DFT results

* NaAgAl2S4 (No. 82), biaxial ε_∥ = -1%, (001) plane: r2SCAN meta-GGA (remark: without LO-TO splitting) ω_max(Γ) 445 cm⁻¹
* Y2HfO5 (C2/c): r2SCAN meta-GGA (remark: without LO-TO splitting) ω_max(Γ) 717 cm⁻¹
* SnSi7 (Pmm2), at 1 GPa: r2SCAN meta-GGA unit-cell parameter a 3.922 Å, unit-cell parameter b 7.863 Å, lattice parameter c 5.558 Å, D_calc 3.054 g cm⁻³, mean NN distance 2.373 Å, shortest Sn nearest-neighbour distance 2.530 Å
* CsRbSr2As2 (No. 99): DFT-LDA heat of formation -0.83 eV per atom
* CdZn7S4Se4 (No. 156): DFT (PBEsol) conduction-band effective mass 0.12 m0
* CsRbAg2Te2 (No. 164): MS-PBEl harmonic average of the effective mass of holes over crystal directions 0.142 m0
* Fr6Se2IBr (P-6m2): r2SCAN meta-GGA conduction-band effective mass 0.31 m0
* SrCaPt3Zn (No. 160), at a pressure of 10 GPa: HSE06 hybrid DFT (remark: without LO-TO splitting) ω_max(Γ) 263 cm⁻¹
* TiRuRhGe (No. 216): HSE12 (remark: without LO-TO splitting) ω_max(Γ) 251 cm⁻¹
* Sn2PtSe6 (No. 164): HISS theoretical band gap 0.64 eV
* Li2Pd3O4 (No. 71): MS1 heat of formation -1.06 eV per atom
* Li3PSe3S (No. 8): BEEF-vdW cell volume per atom 22.4 Å³ per atom
* Al2SbAs (No. 123): PET-OMat-S (machine-learned potential) cell volume per atom 21.4 Å³ per atom
* Pt6AuAs (No. 225): SCAN cell volume per atom 15.2 Å³ per atom
* Pt2IrZn (Cmmm): PET-OMat-S (machine-learned potential) cell volume per atom 14.8 Å³ per atom
* SnGe2As3 (No. 8): MACE-MPA-0+D3(BJ) (machine-learned potential) G_H 20.16 GPa, aggregate Young's modulus Y (VRH) 51.82 GPa, maximum zone-centre vibrational frequency of the computational cell 269.2 cm⁻¹, mixing energy relative to GeAs and SnAs in the C2/m structure 15.43 meV per atom, Hill-averaged Poisson ratio 0.285
* AgCu5 (No. 189): r2SCAN+SOC DOS near E_F (about ±0.2 eV) 0.303 states/eV per atom
* B4N3P (Cm): r2SCAN meta-GGA heat of formation -0.68 eV per atom
* CsSn2F5 (No. 139): HISS theoretical minimum vertical band gap 4.402 eV
* Nb3S5Te (No. 8): rVV10 D_calc 4.855 g cm⁻³, mean NN distance 2.534 Å, unit-cell parameter a 5.928 Å, unit-cell parameter b 10.26 Å, lattice parameter c 6.629 Å, β (conventional cell) 106.1 degrees
* ZrPt3S8 (No. 164): r2SCAN+D3(BJ) conduction-band effective mass 0.62 m0
* Zr2WTa3 (No. 166): HSE06 hybrid DFT (remark: without LO-TO splitting) ω_max(Γ) 223 cm⁻¹
* Sc2InN3 (No. 71): HSE06 hybrid DFT theoretical minimum vertical band gap 2.905 eV
* V2W3CN4 (P3m1): r2SCAN meta-GGA DOS near E_F (about ±0.2 eV) 0.397 states/eV per atom
* Cu2InAlSe3S (P1): r2SCAN meta-GGA cell volume per atom 22.2 Å³ per atom
* HfNi4Ga (Cmmm): BEEF-vdW DOS near E_F (about ±0.2 eV) 0.682 states/eV per atom
* CsAgH2I4 (I422): r2SCAN meta-GGA heat of formation -0.48 eV per atom
* HfNb4 (No. 12): r2SCAN meta-GGA DOS near E_F (about ±0.2 eV) 1.379 states/eV per atom
* LiScPb2O6 (No. 146), +1.6% strain along the [11-20] axis, no transverse cell relaxation: DFT (PBEsol) minimum optical phonon frequency ω_min at the Γ point (imaginary modes negative) 116.3 cm⁻¹
* MgCdZnS3 (No. 44): HISS+SOC theoretical band gap 3.56 eV
* Al4P2AsSb (No. 160), biaxial ε_∥ = -1.5%, (0001) plane: PET-OMAD-S (machine-learned potential) mean κ_lat (T = 300 K) 18.85 W/m·K, κ_lat ⊥ c at 300 K 23.79 W/m·K, mean phonon thermal conductivity κ_ph at 300 K, excluding phonon-isotope scattering 18.95 W/m·K
* MgTiIrGa (No. 216), lattice parameters set to MgTiIrAl values: HSE06 hybrid DFT theoretical minimum vertical band gap 1.730 eV